| formula | system | theory | remark | result |
|---|---|---|---|---|
| C substituting for Si at the coincidence interface of Si-terminated NiSi2(111) with Ti-terminated TiN(111) | one solute atom per 0.88 nm², matched at 7:12 surface cells, rotated by 10.9°, TiN strained by -2.8% and -2.8% | DFT-r2SCAN | not checked against measurements; an idealized interface, with no sites tried inside the TiN; the conductor would break within itself first | free-surface segregation energy from its most stable form, off the lattice sites beside an empty Si site, in bulk NiSi2 (negative if bound) (solute on the NiSi2 fracture surface) -0.24 eV |
| C_Si at the Σ3 (111)[1-10] STGB in fluorite-structured NiSi<sub>2</sub> | one solute atom per 0.88 nm² | DFT-r2SCAN | not checked against measurements | free-surface segregation energy from its most stable form, off the lattice sites beside an empty Si site, in bulk NiSi2 (negative if bound) (solute at its most stable site on either fracture surface) -0.76 eV |